An O atom (bonded to 2 In, 1 Ga and 1 Zn; 3.05 Å from the defect) at interstitial H (charge +1; as a hydroxyl; nearest metals Zn at 2.4 Å, In at 2.6 Å, In at 2.7 Å, Zn at 2.9 Å and Zn at 3.0 Å) in InGaZnO4 quenched into the amorphous state at 3 K ps⁻¹ was studied in r2SCAN meta-GGA (remark: such values missed their lab check; a learned potential made the glass), where its quadrupole coupling C_Q of ¹⁷O equals 1.85 MHz and its field-gradient asymmetry η equals 0.23.